Calculated properties

Formula, Symmetry, Theory, Result
Ge4Si, C2/m, PBE, unit-cell edge length a 13.37 Å; unit-cell parameter b 4.038 Å; c 9.869 Å; calculated density 4.569 g/cm^3; average nearest-neighbor distance 2.444 Å; cell angle beta (conventional cell) 119.6 degrees
CoPtSi4, C2/m, PBE, unit-cell edge length a 6.757 Å; unit-cell parameter b 3.912 Å; c 6.945 Å; calculated density 7.001 g/cm^3; average nearest-neighbor distance 2.340 Å; average distance between Pt and its 8 nearest neighbours 2.497 Å